DFT results

At the DFT (r2SCAN) level, Ag-decorated Σ3 (112)[1-10] coherent twin boundary of bcc W (substitutional (W replaced), solute loading 8.13 atoms per nm²) (remark: the solute changed the boundary's structure) shows a nearest-neighbor Ag-W distance (shortest) of 2.73 Å, a nearest-neighbor Ag-Ag distance (shortest) of 2.74 Å, a Q_Bader of solute Ag of -0.39 e and a normal expansion relative to the clean grain boundary of 0.09 Å.